First-principles data

Na2PS3 in C2/m, V(Na)^{0} (site 2 of 2), pure-element reservoirs, 36-atom supercell by r2SCAN+D3(BJ)-ATM (remark: doubtful: it includes the strain energy of another functional's geometry) => E_f 3.64 eV
Ta2NbC3 in P-3m1, V(C)^{0} (next to 6 Ta), pure-element reservoirs, 24-atom supercell by optB88-vdW (remark: doubtful: it includes the strain energy of another functional's geometry) => E_f 1.06 eV
ordered MoS0.5Se1.5 in P3m1, V(Mo)^{0} (next to 6 Se), pure-element reservoirs, 24-atom supercell by PET-MAD-S 1.6+D3(BJ) (machine-learned potential) => E_f 5.06 eV
HfZr4C2N3 in Cm, V(Zr)^{0} (site 3 of 4), pure-element reservoirs, 30-atom supercell by DFT (r2SCAN) (remark: doubtful: it includes the strain energy of another functional's geometry) => E_f 4.53 eV
Si2CO6 in C2, V(C)^{0}, pure-element reservoirs, 36-atom supercell by DFT (PBEsol) => E_f 10.01 eV
Nb2VSi6 in C222, Vac(Nb)^{0}, pure-element reservoirs, 36-atom supercell by DFT (LDA) (remark: doubtful: it includes the strain energy of another functional's geometry) => E_f 3.97 eV
Na2SeO4 (sodium selenate) in Fddd, V(Se)^{0}, pure-element reservoirs, 28-atom supercell by PET-OMat-S+D3(BJ) (machine-learned potential) => E_f 10.98 eV
Fe3N in P6322, neutral C interstitial, 24-atom cell, Fe-rich by MACE-MPA-0 (machine-learned potential) => E_f 0.13 eV
Hg2ZnTe3 in C2, Zn(Hg)^{0}, pure-element reservoirs, 24-atom supercell by PBE+D3(BJ) (remark: doubtful: it includes the strain energy of another functional's geometry) => E_f -0.32 eV
WMo3Te8 in P-6m2, neutral Te vacancy (site 2 of 4), 36-atom cell, from the pure elements by rev-vdW-DF2 => E_f 2.33 eV
Mo4SSeTe6, neutral Te vacancy (site 3 of 6) in a sheet, 24-atom cell, from the pure elements by DFT (PBEsol) => E_f 1.74 eV
PtSeTe, Se(Pt)^{0} (site 3 of 3) in a sheet, pure-element reservoirs, 36-atom supercell by DFT (PBE) => E_f 1.57 eV